{"compound": "NiTi₂O₅", "space_group": "C2/c", "method": "r2SCAN", "formation energy [eV/atom]": -2.79}
{"compound": "Al₂Si₇C₇N₂", "space_group": "P3m1", "method": "HSE06", "calculated least direct gap [eV]": 2.47}
{"compound": "Y₂ZrB₆", "space_group": "P6/mmm", "method": "r2SCAN, from the Fermi surface", "mean plasma frequency [eV]": 4.90}
{"compound": "mercurous molybdate(010) slab", "space_group": "P2/c", "method": "r2SCAN", "surface energy [J/m2]": 0.30}
{"compound": "Cu3TaTe3S", "space_group": "R3m", "system": "temperature: 300", "method": "r2SCAN+rVV10", "lattice thermal conductivity along c at 300 K by the Boltzmann equation in r2SCAN [W/(m K)]": 5.11}
{"compound": "Zr₂PTe₂(0001) slab", "space_group": "R-3m", "method": "r2SCAN+D4", "work function [eV]": 5.15}
{"compound": "AgGaGeSe₄(001) slab", "space_group": "I-4", "method": "r2SCAN+rVV10", "remark": "may be polar", "surface energy [J/m2]": 0.58}
{"compound": "Zr3Ag", "space_group": "Pm-3m", "system": "(311) surface", "method": "r2SCAN+rVV10", "work function [eV]": 3.80}